| formula | symmetry | system | method | remark | result |
|---|---|---|---|---|---|
| WTiSn2Se8 | C2/m | +1% biaxial strain in (001), no Poisson relaxation | DFT-PBEsol | doubtful: the average over energy may be far from the value at the Fermi level itself, and can even change the other way | density of states N(E) averaged over approximately E_F ± 0.4 eV 0.474 states/eV per atom |
| Ge2TeS3 | C2 | under uniaxial strain of +0.5% in the [010] direction | TASK | - | conduction-band effective mass 1.06 m_e |